Formula & System & Method & Remark & Result \\
\hline
W(110) (clean surface) & W atom (in ClOW; bonded to O and Cl, and to 3 W of the surface) of reacted WOCl4 (split into ClOW (on W) and 3 × Cl (on W)), adsorbate coverage of 0.88 per nm² & PBEsol ΔSCF on r²SCAN+rVV10 geometries & its lab check passed, but had no case like this; other products may be lower; less sure for a transition metal in a compound & core-level W 4f7/2 binding energy (from the Fermi level, calibrated to one measured line) 31.50 eV; core-level W 4f7/2 binding-energy shift (relative to the substrate's own line) 0.11 eV \\
hydroxylated monoclinic HfO2(-111), with 2.3 terminal OH and 2.3 bridging OH per nm² & W atom (bonded to 6 Cl, and to O of the surface) of intact adsorbed WCl6, coverage 0.76 per nm² & r²SCAN ΔSCF on r²SCAN+rVV10 geometries & its lab check passed, but had no case like this; its calibration, in a metal, may not carry over; at best metastable, as a reacted form is lower; a bond of the surface opens; less sure, as electrons probably drifted into a level that the hole pulls down; less sure for a transition metal in a compound & core-level W 4f7/2 binding energy (from the vacuum level of the adsorbate-free surface, calibrated to one measured line) 41.06 eV \\
hydroxylated α-Al2O3(0001), with 15.3 bridging OH per nm² & W atom (in Cl4W; bonded to 4 Cl, and to O of the surface) of the adsorbed product of the step O-H* + WCl5 → O-WCl4* + HCl, coverage 0.73 per nm² & PBEsol ΔSCF on r²SCAN+rVV10 geometries & its lab check passed, but had no case like this; its calibration, in a metal, may not carry over; the product may have lower forms; less sure, as electrons probably drifted into a level that the hole pulls down; about the mean of a spin-split line; less sure for a transition metal in a compound & core-level W 4f7/2 binding energy (from the vacuum level of the adsorbate-free surface, calibrated to one measured line) 38.77 eV \\
Ir(111) (clean surface) & W atom (bonded to O and 4 Cl, and to 2 Ir of the surface) of intact adsorbed WOCl4, adsorbate coverage of 0.98 per nm² & RPBE ΔSCF on r²SCAN+rVV10 geometries & its lab check passed, but had no case like this; partly dissociated, with a bond stretched by over 18%; its calibration, in a metal, may not carry over; at best metastable, as a reacted form is lower; less sure for a transition metal in a compound & core-level W 4f7/2 binding energy (from the Fermi level, calibrated to one measured line) 32.88 eV \\